Simulation summary

TiRhZn in C2/c was studied in r2SCAN+SOC, where its formation energy equals -0.60 eV atom⁻¹. Nb1 Si1 W1 in No. 62 was studied in rVV10 (remark: doubtful: it includes the strain energy of another functional's geometry), where its formation energy equals -0.33 eV atom⁻¹.